{"formula": "In4NSb2As", "sg": "Pmm2, #25", "xc": "vdW-DF-cx", "average DOS within approximately ±0.4 eV of the Fermi level [states/eV per atom]": 0.221, "mixing enthalpy with respect to Pmm2 In4NAs3 and Pmm2 In4NSb3 [meV atom⁻¹]": 31.87}
{"formula": "Sc3LuB8", "sg": "P6/mmm, #191", "xc": "HISS", "average DOS within approximately ±0.4 eV of the Fermi level [states/eV per atom]": 0.208, "Voigt–Reuss–Hill shear modulus [GPa]": 217.4, "Hill Young's modulus EH [GPa]": 480.6, "C11 [GPa]": 537.3, "C12 [GPa]": 49.59, "C13 [GPa]": 58.92}
{"formula": "Ga4SrBa3Si4", "sg": "P-6m2, #187", "xc": "LDA", "average DOS within approximately ±0.4 eV of the Fermi level [states/eV per atom]": 0.457}
{"formula": "Ga4Ni3CoGe4", "sg": "I-42m, #121", "case": "-3.6% uniaxial deformation along [110]", "xc": "r2SCAN", "average DOS within approximately ±0.4 eV of the Fermi level [states/eV per atom]": 0.448, "strain energy Es [meV atom⁻¹]": 10.21, "σ (uniaxial, tension positive) [GPa]": -6.031}
{"formula": "NbVC", "sg": "I-42d", "xc": "r2SCAN+SOC", "average DOS within approximately ±0.4 eV of the Fermi level [states/eV per atom]": 0.640}
{"formula": "PdSrBaO2Se", "sg": "I4/mmm, #139", "xc": "PBEsol", "average DOS within approximately ±0.4 eV of the Fermi level [states/eV per atom]": 0.658, "Voigt–Reuss–Hill shear modulus [GPa]": 31.96, "Hill Young's modulus EH [GPa]": 83.55, "C11 [GPa]": 151.2, "C12 [GPa]": 71.09, "C13 [GPa]": 41.88}
{"formula": "Al4Ga2N3As3", "sg": "Cm, #8", "case": "uniaxial strain ∥ [100]: +1.6%, transverse dimensions constant", "xc": "LDA", "average DOS within approximately ±0.4 eV of the Fermi level [states/eV per atom]": 0.093, "strain energy Es [meV atom⁻¹]": 1.940, "σ (uniaxial, tension positive) [GPa]": 2.221}
{"formula": "ZnFeOsTa", "sg": "Imm2, #44", "xc": "HSE06", "average DOS within approximately ±0.4 eV of the Fermi level [states/eV per atom]": 0.308, "spin polarization near the Fermi level [%]": 57.42, "highest spin moment of any atom [μ_B]": 3.251}
{"formula": "GaMo2TiC2", "sg": "P63/mmc, #194", "case": "at the lattice parameters of TiMo2AlC2", "xc": "r2SCAN", "average DOS within approximately ±0.4 eV of the Fermi level [states/eV per atom]": 0.418}
{"formula": "Hf8CoRhZn2", "sg": "I4/mmm", "xc": "PBEsol", "average DOS within approximately ±0.4 eV of the Fermi level [states/eV per atom]": 0.691, "spin polarization near the Fermi level [%]": -2.83, "Voigt–Reuss–Hill shear modulus [GPa]": 58.91, "Hill Young's modulus EH [GPa]": 154.1, "maximum zone-centre vibrational frequency of the computational cell [1/cm]": 174.9, "highest spin moment of any atom [μ_B]": 0.311}
{"formula": "ZrTiNbN3", "sg": "P312", "xc": "HSE06", "average DOS within approximately ±0.4 eV of the Fermi level [states/eV per atom]": 0.404}
{"formula": "Gd6As2PSb3", "sg": "C2/m, #12", "xc": "PBEsol", "average DOS within approximately ±0.4 eV of the Fermi level [states/eV per atom]": 0.291, "spin polarization near the Fermi level [%]": -24.60, "Voigt–Reuss–Hill shear modulus [GPa]": 41.93, "Hill Young's modulus EH [GPa]": 104.9, "highest spin moment of any atom [μ_B]": 6.963, "polycrystalline Poisson's ratio ν (Hill average)": 0.251}